With r²SCAN, we obtain for Zn3AuPtPdZr3 in P-6, hexagonal a lightness in the CIE L*a*b* color space of 81, a CIE 1976 a* coordinate of 1, a b* value of 4 and a C*ab of 4. Calculations on rhombohedral CrCl3 in R-3, rhombohedral with r²SCAN+U+rVV10 yield a hole effective density of states (Nv) at 300 K of 3e+20 cm⁻³, a separation of the two highest valence bands in the VBM spin channel of 0.05 eV and an energy separation between the spin-up and spin-down valence-band maxima of 0.56 eV. With r²SCAN, we obtain for V3CaSb4 in Fmmm, orthorhombic a Vzz(Ca) of -0.62 ×10²¹ V/m², a Ca-site field-gradient asymmetry parameter of 0.31, an abs(CQ) for Ca of 0.612 MHz and a highest pure quadrupole resonance frequency of calcium of 0.130 MHz. With r²SCAN+rVV10, we obtain for C13H9BF2N2O in Cc a slope of Eg versus pressure of -156 meV/GPa, a calculated band-gap deformation potential dE_g/d ln V of 1.42 eV, a calculated rate of change of the minimum vertical gap with the natural logarithm of volume of 1.42 eV and a K of 9.1 GPa.